monoclinic As1 Cl1 Ge1 S3 (C2/m, no. 12), (001) slab / r2SCAN+rVV10 / ionisation energy I at the semilocal level: 6.60 eV / depth of the conduction band minimum below the vacuum level in semilocal DFT: 4.23 eV
monoclinic lanthanum yttrium oxide La4Y2O9 (C2/m, no. 12), (20-1) slab / r²SCAN / ionisation energy I at the semilocal level: 5.95 eV / depth of the conduction band minimum below the vacuum level in semilocal DFT: 2.04 eV